Q: What does ωB97X-D3(BJ) give for the reactant complex of the gas-phase ligand exchange Si(CH3)3(N(CH3)2) + BH3 → SiH(CH3)3 + BH2N(CH3)2 (spin singlet)?
A: The Si–N separation for the bond that undergoes scission in the reaction is 1.83 angstrom, the MBO of the Si–N bond that breaks in the reaction is 0.83, the B–H separation for the bond that undergoes scission in the reaction is 1.22 angstrom, the MBO of the B–H bond that breaks in the reaction is 0.94, the silicon–hydrogen distance for the bond that the reaction forms is 2.87 angstrom and the Mayer bond order of the new Si–H bond made by the reaction is 0.00.

Task: estimate the harmonic transition-state theory on optB88-vdW//rev-vdW-DF2 result for decomposition of adsorbed COOH to adsorbed CO and adsorbed OH on the Rh(111) surface (remark: the same calculation in rev-vdW-DF2 missed its lab check on barriers).
Answer: base-10 logarithm of the forward reaction rate constant in s⁻¹ at 200 °C 9.0, base-10 logarithm of the forward reaction rate constant in s⁻¹ at 300 °C 9.8, base-10 logarithm of the forward reaction rate constant in s⁻¹ at 400 °C 10.4 and log10 of the reverse rate constant in s⁻¹ at 300 °C, per site at unit coverages 4.3

Q: What does rev-vdW-DF2//r²SCAN+rVV10 give for the reaction [C5H7O2]* + HfCpCl3 → Cl* + [C5H7O2]Hf(C5H5)Cl2* (HfCpCl3 = trichloro(cyclopentadienyl)hafnium) at a full inhibitor layer of acetylacetone (enol) (bound by Hacac → C5H7O2* + ½ H2; 2.7 per nm²) on clean (111) surface of copper (1.48 nm² surface unit cell) (remark: not checked against measurements; a product has no bond to the surface, and might desorb)?
A: The E(adsorbed products) − E(separated reactants) is -1.87 eV.

Q: What does ωB97M-V//ωB97X-D3(BJ) give for gaseous PO2(OH) (name: hydroxodioxophosphorus)?
A: The O 2p character of the added electron's orbital in the geometry-optimised anion is 42 %, the P 3s character of the added electron's orbital in the geometry-optimised anion is 22 %, the P 3p character of the added electron's orbital in the geometry-optimised anion is 21 %, the fraction of the excess-electron orbital not spanned by the occupied free-atom shells at the anion equilibrium geometry is 12 % and the r.m.s. radius of the attached electron's orbital in the geometry-optimised anion is 1.7 angstrom.